Calculated properties

When the reaction O-H* + HfCp(OMe)3 → O-Hf(C5H5)(OMe)2* + MeOH (HfCp(OMe)3 = (cyclopentadienyl)trimethoxohafnium) on model native oxide of Cu: Cu2O(100), bridging OH coverage 5.6 per nm² (1.43 nm² surface unit cell) is calculated with rev-vdW-DF2//r²SCAN+rVV10 (remark: r2SCAN+rVV10 missed its lab check on barriers), the activation barrier from the adsorbed state is 0.16 eV and the ΔETS (vs. separated reactants) is -0.76 eV.